r²SCAN run on cubic LiRuAl₂(110) slab (No. 225) finished: work function = 4.26 eV
r²SCAN run on cubic Ti₂RuOs(111) slab (No. 225) finished: work function = 3.77 eV
r²SCAN run on CaLuSi2 (P21/m), (210) surface finished: work function = 3.54 eV
r²SCAN run on orthorhombic Nb₄O₅(010) slab (No. 65) finished: work function = 3.00 eV
r²SCAN run on orthorhombic Mn₆B₅C(100) slab (No. 38) finished: work function = 4.06 eV
r²SCAN+rVV10 run on hexagonal RaPt₂(101̄2) slab (No. 191) finished: work function = 2.96 eV
r²SCAN run on tetragonal Ru₂AlGe₂(112) slab (No. 139) finished: work function = 5.01 eV
r²SCAN run on cubic ScCo₂(311) slab (No. 227) finished: work function = 3.86 eV
r²SCAN run on monoclinic KMg₂V₄Si₈O₂₄(001) slab (No. 12) finished: work function = 4.98 eV
r²SCAN run on tetragonal Zr₂O₃(103) slab (No. 137) finished: work function = 3.49 eV
r²SCAN run on monoclinic Pt₃InSn₅(310) slab (No. 15) finished: work function = 4.27 eV
r²SCAN run on tetragonal BaNi₂P₄(321) slab, non-spin-polarized finished: work function = 3.63 eV
r²SCAN run on hexagonal Hf₂TiMo₃C₆(112̄2) slab (No. 193) finished: work function = 4.66 eV
r²SCAN run on Ni4Ga2Ge5 (R-3m), (01-15) surface, no spin finished: work function = 4.51 eV
r²SCAN run on orthorhombic KRuIr₃As₄(100) slab (No. 28) finished: work function = 2.57 eV
GGA-PBEsol run on hexagonal Zr₄SnB₂N₂(101̄0) slab (No. 186) finished: work function = 3.55 eV